- TlRhSe2 (R-3m): DFT (LDA) (remark: without LO-TO splitting) top zone-centre optical mode 231 cm^-1
- Pb3Cd2Te5 (R-3m): MACE-MPA-0 (machine-learned potential) (remark: without LO-TO splitting) top zone-centre optical mode 123 cm^-1
- Ta5VCoSb (Pmm2): DFT-PBEsol (remark: without LO-TO splitting) top zone-centre optical mode 261 cm^-1
- Ta3PdAu2Zn6 (Cmmm): DFT-PBEsol (remark: without LO-TO splitting) top zone-centre optical mode 204 cm^-1
- Mg6AgGa2 (P-62m): SevenNet-l3i5 (machine-learned potential) (remark: without LO-TO splitting) top zone-centre optical mode 231 cm^-1
- Ta5W4Al (P4/mmm): SevenNet-l3i5 (machine-learned potential) (remark: without LO-TO splitting) top zone-centre optical mode 336 cm^-1
- Mo2SSe3 (P3m1), -3% biaxial strain in the (0001) plane: GFN1-xTB (tight binding) (remark: doubtful: it relaxed to a cell whose proportions differ from the given one's by over 8%; without LO-TO splitting) top zone-centre optical mode 372 cm^-1
- C4H3N3 (Pc): rVV10 (remark: without LO-TO splitting) top zone-centre optical mode 3190 cm^-1
- K2CrSe2 (Ibam): PET-OMat-S (machine-learned potential) (remark: not the ground state; without LO-TO splitting) top zone-centre optical mode 215 cm^-1
- MgHgSn2P4 (I-4): PBEsol+D3 (remark: without LO-TO splitting) top zone-centre optical mode 390 cm^-1
- NbCoSi (Imma): MACE-MPA-0 (machine-learned potential) (remark: without LO-TO splitting) top zone-centre optical mode 432 cm^-1
- BaBiAsO6 (P312): DFT-PBEsol (remark: without LO-TO splitting) top zone-centre optical mode 637 cm^-1